Computed values

Formula & Symmetry & System & Theory & Result \\
\hline
Pt$_{2}$SnBi & #59 & - & r²SCAN & d$_{NN}$(Pt–Sn) 2.71 Å; d$_{NN}$(Pt–Bi) 2.87 Å \\
ZrAl$_{2}$Si & #139 & - & r²SCAN & CIELAB lightness 79; CIELAB a* 0.00; b* value -3; chroma in the CIE L*a*b* colour space 3 \\
La$_{3}$Pd$_{4}$Si$_{4}$ & #71 & - & r²SCAN & mean Bader charge on lanthanum atoms 1.59 e; mean Bader charge on palladium atoms -0.95 e; mean Bader charge on silicon atoms -0.24 e \\
CaPt$_{2}$Bi$_{2}$ & #11 & - & r2SCAN+rVV10 & total DOS at the Fermi energy calculated with SOC 0.46 per eV per atom \\
Rb$_{3}$Y$_{2}$CrSe$_{6}$ & #12 & - & r2SCAN+rVV10 & Bader volume averaged over Rb sites 27.6 Å^3; Bader volume averaged over Y sites 15.2 Å^3; Bader volume averaged over Cr sites 11.6 Å^3; Bader volume averaged over Se sites 35.8 Å^3 \\
C4H9Br2NO2Pb2 & P-1 & - & r2SCAN+rVV10 & d$_{NN}$(N–H) 1.02 Å; d$_{NN}$(H–C) 1.09 Å; d$_{NN}$(C–O) 1.41 Å; d$_{NN}$(Pb–O) 2.27 Å; d$_{NN}$(H–Br) 2.64 Å \\
Pd7Cu4Sn & P-3m1 & - & r²SCAN & ratio of absorption cross-section to particle volume for a small sphere suspended in water at wavelengths of 400 to 700 nm 22 μm²/μm³; ratio of absorption cross-section to particle volume for a small sphere suspended in water at wavelengths of 700 to 1350 nm 4.7 μm²/μm³ \\
Y$_{5}$ZnGa$_{2}$ & #140 & - & r²SCAN & mean Bader charge on yttrium atoms 1.35 e; mean Bader charge on zinc atoms -2.62 e; mean Bader charge on gallium atoms -2.06 e \\
Co$_{3}$NiRh$_{4}$ & #139 & - & r²SCAN & real part of the relative permittivity at 633 nm -13; absorptive part ε$_{2}$ of the complex permittivity for 633 nm light 29 \\
KTbCr2O8 & P212121 & - & r²SCAN & E$_{f}$ -2.43 eV/atom \\
Sb2PoSe2 & R3m & - & r2SCAN+rVV10 & valence-band effective DOS at room temperature 3e+19 cm^-3; energy separation between the two highest valence bands 0.37 eV \\
MgUF6 & Fm-3m & - & r2SCAN+U & energy offset ΔE to the next same-spin valence band 0.20 eV \\
Ta2FeAl3 & P63/mmc & - & r²SCAN & E$_{f}$ -0.37 eV/atom \\
Mo3Sb7 & Im-3m & - & r²SCAN & real part of the relative permittivity at 633 nm 29; absorptive part ε$_{2}$ of the complex permittivity for 633 nm light 18 \\
CuHg(SeO$_{3}$)$_{2}$ & #14 & - & r2SCAN+U & largest on-site spin moment (sphere-integrated) 0.71 Bohr magnetons; energy of the most stable non-altermagnetic spin configuration with respect to the most stable altermagnetic one -3.1 meV per magnetic atom \\
SrCa$_{2}$LaPd & #123 & - & r²SCAN & Im ε$_{inter}$ at ħω = 3 eV 4.5; Im ε$_{inter}$ at ħω = 5 eV 3.3 \\
Co3Zn & P4/mmm & - & r²SCAN & magnetisation μ$_{0M}$ 1.33 T; spin polarization P at the Fermi energy -51 % \\
VFe$_{6}$Al$_{5}$ & #12 & - & r²SCAN & ρ × λ (worst axis) 56.1 ×10⁻¹⁶ Ω m² \\
Y$_{2}$CuGa$_{2}$Ge & #187 & - & r²SCAN & Im ε$_{inter}$ at ħω = 3 eV 10; Im ε$_{inter}$ at ħω = 5 eV 10 \\
YSc$_{3}$ & #44 & - & r²SCAN & atomic volume 27.1 Å3/atom \\
CaFe$_{2}$Ge$_{2}$ & #12 & - & r²SCAN & stiffness coefficient c$_{44}$ 60.1 GPa; stiffness coefficient c$_{55}$ 60.5 GPa; stiffness coefficient c$_{66}$ 60.2 GPa; stiffness coefficient c$_{15}$ -11.8 GPa; stiffness coefficient c$_{25}$ 2.4 GPa; stiffness coefficient c$_{35}$ 10.4 GPa \\
Rb$_{5}$Zr$_{2}$F$_{13}$ & #12 & - & r²SCAN & energy above the ground-state hull 0.0 meV per atom; crystal binding energy relative to isolated atoms 4.93 eV/atom; volumetric mass density 3.75 g/cm³ \\
NbAuGa & #11 & - & r²SCAN & 4p-projected electron count per Ga site in the occupied bands 2.3; occupied Ga 4p band center relative to the Fermi level -3.41 eV \\
Ba$_{5}$Rh$_{2}$Zn$_{5}$ & #12 & - & r²SCAN & CIELAB lightness 77; CIELAB a* 2; b* value 1; chroma in the CIE L*a*b* colour space 2 \\
Rh$_{2}$Pt$_{8}$Sn & #12 & - & r²SCAN & ħω_p 3.72 eV; root-mean-square Fermi velocity 2.76 ×10⁵ m/s; bulk resistivity × electron mean free path 11.4 ×10⁻¹⁶ Ω m²; minimum unscreened plasma frequency 3.36 eV; maximum Drude plasma frequency 4.19 eV; resistivity × MFP along the best axis 8.71 ×10⁻¹⁶ Ω m² \\
Eu3Pt7B2 & R-3m & 151Eu Mössbauer spectrum & r²SCAN & ⟨δ⟩ relative to EuF$_{3}$ -6.6 mm/s \\
Y$_{3}$Ag$_{4}$In$_{2}$ & #12 & - & r²SCAN & 4d-projected local density of states at the Fermi level per eV per yttrium atom 0.84; 4d-projected local density of states at the Fermi level per eV per silver atom 0.062; 5s-projected local density of states at the Fermi level per eV per indium atom 0.027; 5p-projected local density of states at the Fermi level per eV per indium atom 0.69 \\
La7Bi & Fm-3m & - & r²SCAN & E$_{f}$ -0.28 eV/atom \\
CsTl$_{2}$MgCl$_{5}$ & #71 & - & r2SCAN+rVV10 & Bader volume averaged over Cs sites 37.6 Å^3; Bader volume averaged over Tl sites 32.2 Å^3; Bader volume averaged over Mg sites 5.4 Å^3; Bader volume averaged over Cl sites 31.2 Å^3 \\
Na$_{3}$Li$_{2}$Co$_{3}$N$_{3}$ & #189 & - & HSE06 & theoretical smallest valence-to-conduction band separation at the same k-point 1.07 eV \\
La$_{3}$Ga$_{3}$Si & #44 & - & r²SCAN & 4p-projected electron count per Ga site in the occupied bands 2.2; occupied Ga 4p band center relative to the Fermi level -2.03 eV; 3p-projected electron count per Si site in the occupied bands 2.8; occupied Si 3p band center relative to the Fermi level -2.75 eV \\
(C$_{6}$H$_{4}$O$_{2}$)(C$_{6}$I$_{2}$F$_{4}$) & #2 & - & HSE06 & theoretical bandgap 1.92 eV \\